{"compound": "amorphous In-Zn oxide (In:Zn = 1:2)", "system": "Zn atom (bonded to 4 O; to 5 O without the defect; 2.65 Å from the defect) at interstitial H (charge -1; as a hydroxyl; nearest metals Zn at 2.5 Å, Zn at 2.6 Å, Zn at 2.6 Å, In at 2.7 Å and In at 2.7 Å)", "method": "r2SCAN meta-GGA", "remark": "not checked against measurements; a learned potential made the glass; it may ionize in a larger cell; metals trap two of the electrons, and in HSE06 such forms are almost never as stable as charge +1; includes a lasting rearrangement of the glass; without the cell's charged background, about 0.2 eV higher per unit of positive charge; with the core hole its sign may differ", "ΔEB(Zn 1s, initial state) with respect to the pristine-film Zn average [eV]": 0.47, "ΔEB(Zn 1s, initial state) with respect to the same site in the defect-free cell [eV]": 0.51}
{"compound": "amorphous In-Ga-Zn oxide (In:Ga:Zn = 2:1:3)", "system": "Zn atom (bonded to 4 O; 3.66 Å from the defect) at an O vacancy holding one H (charge +1; as H on metal; the missing O was bonded to 3 In and 1 Zn; nearest metals In at 2.0 Å, Zn at 2.3 Å, In at 2.4 Å, In at 2.5 Å and Zn at 2.8 Å)", "method": "r2SCAN meta-GGA", "remark": "not checked against measurements; a learned potential made the glass; without the cell's charged background, about 0.2 eV higher per unit of positive charge; with the core hole its sign may differ", "ΔEB(Zn 1s, initial state) with respect to the pristine-film Zn average [eV]": -0.08, "ΔEB(Zn 1s, initial state) with respect to the same site in the defect-free cell [eV]": 0.01}
{"compound": "amorphous In-Ga-Zn oxide (In:Ga:Zn = 3:1:1)", "system": "Zn atom (bonded to 4 O; 3.42 Å from the defect) at interstitial H (charge -1; as H on metal; nearest metals In at 1.9 Å, In at 2.2 Å, Ga at 2.8 Å, Zn at 2.9 Å and In at 2.9 Å)", "method": "r2SCAN meta-GGA", "remark": "not checked against measurements; a learned potential made the glass; usually not the lowest form at this charge; without the cell's charged background, about 0.2 eV higher per unit of positive charge; with the core hole its sign may differ", "ΔEB(Zn 1s, initial state) with respect to the pristine-film Zn average [eV]": 0.00, "ΔEB(Zn 1s, initial state) with respect to the same site in the defect-free cell [eV]": -0.10}
{"compound": "amorphous In-Zn-O with In:Zn = 1:3", "system": "Zn atom (bonded to 4 O; 2.81 Å from the defect) at an O vacancy holding two H (charge 0; as two H on metals; the missing O was bonded to 3 In and 1 Zn; nearest metals In at 1.7 Å, Zn at 2.3 Å, In at 2.4 Å, In at 2.7 Å and In at 3.6 Å)", "method": "r2SCAN meta-GGA", "remark": "not checked against measurements; a learned potential made the glass; with the core hole its sign may differ", "ΔEB(Zn 1s, initial state) with respect to the pristine-film Zn average [eV]": -0.18, "ΔEB(Zn 1s, initial state) with respect to the same site in the defect-free cell [eV]": -0.01}
{"compound": "a-In–Ga–Zn–O with cation ratio In:Ga:Zn = 1:2:1", "system": "Zn atom (bonded to 5 O; 3.01 Å from the defect) at interstitial H (charge +1; as a hydroxyl; nearest metals Zn at 2.4 Å, Ga at 2.5 Å, In at 2.7 Å, Zn at 2.8 Å and Zn at 2.9 Å)", "method": "r2SCAN meta-GGA", "remark": "not checked against measurements; a learned potential made the glass; without the cell's charged background, about 0.2 eV higher per unit of positive charge; with the core hole its sign may differ", "ΔEB(Zn 1s, initial state) with respect to the pristine-film Zn average [eV]": 0.53, "ΔEB(Zn 1s, initial state) with respect to the same site in the defect-free cell [eV]": 0.11}
{"compound": "low-density a-InGaZnO₄ (ρ = 5.53 g/cm³)", "system": "Zn atom (bonded to 4 O; 3.60 Å from the defect) at interstitial H (charge -1; as H on metal; nearest metals Ga at 1.5 Å, Ga at 2.7 Å, Ga at 2.8 Å, Ga at 3.2 Å and Zn at 3.3 Å)", "method": "r2SCAN meta-GGA", "remark": "not checked against measurements; a learned potential made the glass; usually not the lowest form at this charge; includes a lasting rearrangement of the glass; without the cell's charged background, about 0.2 eV higher per unit of positive charge; with the core hole its sign may differ", "ΔEB(Zn 1s, initial state) with respect to the pristine-film Zn average [eV]": 0.00, "ΔEB(Zn 1s, initial state) with respect to the same site in the defect-free cell [eV]": -0.04}
{"compound": "amorphous Ga-Zn oxide (Ga:Zn = 1:2)", "system": "Zn atom (bonded to 4 O; 2.96 Å from the defect) at interstitial H (charge -1; as H on metal; nearest metals Zn at 1.7 Å, Zn at 1.8 Å, Zn at 2.7 Å, Zn at 3.0 Å and Zn at 3.3 Å)", "method": "r2SCAN meta-GGA", "remark": "not checked against measurements; a learned potential made the glass; usually not the lowest form at this charge; includes a lasting rearrangement of the glass; without the cell's charged background, about 0.2 eV higher per unit of positive charge; with the core hole its sign may differ", "ΔEB(Zn 1s, initial state) with respect to the pristine-film Zn average [eV]": -0.29, "ΔEB(Zn 1s, initial state) with respect to the same site in the defect-free cell [eV]": 0.25}
{"compound": "amorphous Ga-Zn-O with Ga:Zn = 1:1", "system": "Zn atom (neighbours O at 1.94, 1.96, 1.96 and 1.96 Å; nearest metal Ga at 3.11 Å; 3.59 Å from the defect) at an O vacancy (charge +2; the missing O was bonded to 2 Ga and 1 Zn; nearest metals Ga at 2.0 Å, Ga at 2.1 Å, Zn at 2.1 Å, Ga at 2.2 Å and Ga at 3.2 Å)", "method": "r2SCAN meta-GGA", "remark": "not checked against measurements; a learned potential made the glass; includes a lasting rearrangement of the glass; without the cell's charged background, about 0.2 eV higher per unit of positive charge; with the core hole its sign may differ", "ΔEB(Zn 1s, initial state) with respect to the pristine-film Zn average [eV]": -0.69, "ΔEB(Zn 1s, initial state) with respect to the same site in the defect-free cell [eV]": -0.59}
{"compound": "amorphous Ga-Zn-O with Ga:Zn = 1:5", "system": "Zn atom (bonded to 4 O; 3.47 Å from the defect) at an O vacancy holding one H (charge -1; as H on metal; the missing O was bonded to 1 Ga and 3 Zn; nearest metals Ga at 1.6 Å, Zn at 1.8 Å, Zn at 2.1 Å, Zn at 2.7 Å and Ga at 3.2 Å)", "method": "r2SCAN meta-GGA", "remark": "not checked against measurements; a learned potential made the glass; metals trap two of the electrons, and in HSE06 such forms are almost never as stable as charge +1; without the cell's charged background, about 0.2 eV higher per unit of positive charge; with the core hole its sign may differ", "ΔEB(Zn 1s, initial state) with respect to the pristine-film Zn average [eV]": -0.07, "ΔEB(Zn 1s, initial state) with respect to the same site in the defect-free cell [eV]": 0.02}
{"compound": "amorphous In-Zn-O with In:Zn = 1:5", "system": "Zn atom (with a share of the trapped electrons; neighbours O at 1.97, 2.00 and 2.05 Å; nearest metal In at 2.55 Å; 1.98 Å from the defect) at an O vacancy with one H 4.0 Å away (charge -1; as H on metal; the missing O was bonded to 4 Zn; the metals nearest to the vacant site are In at 1.9 Å, Zn at 2.0 Å, Zn at 2.0 Å, Zn at 2.0 Å and In at 3.2 Å)", "method": "r2SCAN meta-GGA", "remark": "not checked against measurements; a learned potential made the glass; it may ionize in a larger cell; metals trap two of the electrons, and in HSE06 such forms are almost never as stable as charge +1; without the cell's charged background, about 0.2 eV higher per unit of positive charge; with the core hole its sign may differ", "ΔEB(Zn 1s, initial state) with respect to the pristine-film Zn average [eV]": 0.59, "ΔEB(Zn 1s, initial state) with respect to the same site in the defect-free cell [eV]": 0.51}
{"compound": "amorphous Ga-Zn oxide (Ga:Zn = 2:1)", "system": "Zn atom (bonded to 4 O and 1 H; to 4 O without the defect; 2.19 Å from the defect) at an O vacancy with one H 2.3 Å away (charge -1; as H on metal; the missing O was bonded to 2 Ga and 1 Zn; the metals nearest to the vacant site are Zn at 1.2 Å, Ga at 1.7 Å, Ga at 2.5 Å, Ga at 3.0 Å and Ga at 3.1 Å)", "method": "r2SCAN meta-GGA", "remark": "not checked against measurements; a learned potential made the glass; metals trap two of the electrons; without the cell's charged background, about 0.2 eV higher per unit of positive charge; with the core hole its sign may differ", "ΔEB(Zn 1s, initial state) with respect to the pristine-film Zn average [eV]": 0.34, "ΔEB(Zn 1s, initial state) with respect to the same site in the defect-free cell [eV]": 0.19}
{"compound": "amorphous In-Zn-O with In:Zn = 2:1", "system": "Zn atom (bonded to 4 O; to 5 O without the defect; 3.68 Å from the defect) at an O vacancy (charge +2; the missing O was bonded to 3 In and 1 Zn; nearest metals Zn at 2.1 Å, In at 2.4 Å, In at 2.5 Å, In at 3.0 Å and Zn at 3.7 Å)", "method": "r2SCAN meta-GGA", "remark": "not checked against measurements; a learned potential made the glass; includes a lasting rearrangement of the glass; without the cell's charged background, about 0.2 eV higher per unit of positive charge; with the core hole its sign may differ", "ΔEB(Zn 1s, initial state) with respect to the pristine-film Zn average [eV]": -0.14, "ΔEB(Zn 1s, initial state) with respect to the same site in the defect-free cell [eV]": 0.04}
{"compound": "amorphous In-Zn oxide (In:Zn = 5:1)", "system": "Zn atom (bonded to 5 O; 3.77 Å from the defect) at an O vacancy (charge 0; the missing O was bonded to 3 In; nearest metals In at 1.8 Å, In at 1.9 Å, In at 2.2 Å, Zn at 3.4 Å and Zn at 3.5 Å)", "method": "r2SCAN meta-GGA", "remark": "not checked against measurements; a learned potential made the glass; it may ionize in a larger cell; includes a lasting rearrangement of the glass; with the core hole its sign may differ", "ΔEB(Zn 1s, initial state) with respect to the pristine-film Zn average [eV]": -0.17, "ΔEB(Zn 1s, initial state) with respect to the same site in the defect-free cell [eV]": 0.02}
{"compound": "a-In–Ga–Zn–O with cation ratio In:Ga:Zn = 3:2:1", "system": "Zn atom (bonded to 5 O; 3.92 Å from the defect) at an O vacancy (charge 0; the missing O was bonded to 1 In, 2 Ga and 1 Zn; nearest metals Ga at 1.8 Å, In at 1.8 Å, Zn at 2.5 Å, Ga at 2.5 Å and Ga at 3.5 Å)", "method": "r2SCAN meta-GGA", "remark": "not checked against measurements; a learned potential made the glass; with the core hole its sign may differ", "ΔEB(Zn 1s, initial state) with respect to the pristine-film Zn average [eV]": 0.01, "ΔEB(Zn 1s, initial state) with respect to the same site in the defect-free cell [eV]": 0.03}
{"compound": "a-In–Ga–Zn–O with cation ratio In:Ga:Zn = 1:4:1", "system": "Zn atom (neighbours O at 1.90, 2.05, 2.07 and 2.39 Å; H at 1.64 Å; nearest metal Ga at 2.79 Å; 1.64 Å from the defect) at an O vacancy holding one H (charge -1; as H on metal; the missing O was bonded to 3 Ga and 1 Zn; nearest metals Ga at 1.5 Å, Ga at 1.8 Å, Zn at 2.2 Å, Ga at 2.4 Å and Zn at 3.4 Å)", "method": "r2SCAN meta-GGA", "remark": "not checked against measurements; a learned potential made the glass; it may ionize in a larger cell; metals trap two of the electrons, and in HSE06 such forms are almost never as stable as charge +1; without the cell's charged background, about 0.2 eV higher per unit of positive charge; with the core hole its sign may differ", "ΔEB(Zn 1s, initial state) with respect to the pristine-film Zn average [eV]": 0.38, "ΔEB(Zn 1s, initial state) with respect to the same site in the defect-free cell [eV]": 0.08}
{"compound": "amorphous In-Ga-Zn oxide (In:Ga:Zn = 1:1:2)", "system": "Zn atom (bonded to 4 O; 1.93 Å from the defect) at an O vacancy (charge 0; the missing O was bonded to 1 In and 2 Zn; nearest metals Zn at 1.9 Å, Zn at 2.0 Å, Ga at 2.7 Å, In at 2.7 Å and Zn at 3.5 Å)", "method": "r2SCAN meta-GGA", "remark": "not checked against measurements; a learned potential made the glass; with the core hole its sign may differ", "ΔEB(Zn 1s, initial state) with respect to the pristine-film Zn average [eV]": 0.58, "ΔEB(Zn 1s, initial state) with respect to the same site in the defect-free cell [eV]": 0.36}
{"compound": "a-In–Ga–Zn–O with cation ratio In:Ga:Zn = 4:1:1", "system": "Zn atom (bonded to 4 O; 3.58 Å from the defect) at an O vacancy holding one H (charge +1; as H on metal; the missing O was bonded to 2 In, 1 Ga and 1 Zn; nearest metals Ga at 1.6 Å, Zn at 2.1 Å, In at 2.4 Å, In at 2.5 Å and Ga at 3.2 Å)", "method": "r2SCAN meta-GGA", "remark": "not checked against measurements; a learned potential made the glass; without the cell's charged background, about 0.2 eV higher per unit of positive charge; with the core hole its sign may differ", "ΔEB(Zn 1s, initial state) with respect to the pristine-film Zn average [eV]": -0.19, "ΔEB(Zn 1s, initial state) with respect to the same site in the defect-free cell [eV]": 0.12}
{"compound": "a-In–Ga–Zn–O with cation ratio In:Ga:Zn = 1:3:6", "system": "Zn atom (bonded to 4 O; 3.90 Å from the defect) at an O vacancy holding one H (charge +1; as H on metal; the missing O was bonded to 2 Ga and 2 Zn; nearest metals Zn at 1.8 Å, Ga at 1.9 Å, Ga at 2.4 Å, Zn at 2.4 Å and Ga at 3.5 Å)", "method": "r2SCAN meta-GGA", "remark": "not checked against measurements; a learned potential made the glass; without the cell's charged background, about 0.2 eV higher per unit of positive charge; with the core hole its sign may differ", "ΔEB(Zn 1s, initial state) with respect to the pristine-film Zn average [eV]": 0.14, "ΔEB(Zn 1s, initial state) with respect to the same site in the defect-free cell [eV]": -0.08}